| Compound | Symmetry | System | Theory | Result |
|---|---|---|---|---|
| Y2SSe2 | P-6m2 | - | DFT-PBE | lowest optical phonon frequency at Γ (imaginary shown as negative) -40.32 cm⁻¹ |
| Pt (110) surface | No. 225 | 4.2 Å film | DFT (LDA) | density of states within about 0.2 eV of the Fermi energy 2.719 states/eV per atom |